With r2SCAN+D3(BJ), we obtain for a Nb_Mo center (site 2 of 4) in ordered MoS0.75Se1.25 [P3m1] (substitution level 1/12) a cell length a of 3.267 Å, a c lattice constant of 25.35 Å, an average distance from the impurity site to the 6 nearest atoms of 2.504 Å and a ΔV/V (per-atom volumes) of 0.287 %.
Calculations on Hf4N3 [I4/mmm] with PBEsol yield a cell length a of 4.480 Å and a c lattice constant of 9.020 Å.